Calculated properties

According to DFT (r2SCAN), Ba2CdH6 in P-3m1 has an enthalpy of formation of -0.4 eV atom⁻¹.
At the r²SCAN+D3(BJ) level, Cu3Se3TaTe in R3m, #160 (remark: doubtful: it includes the strain energy of another functional's geometry) shows an enthalpy of formation of -0.5 eV atom⁻¹.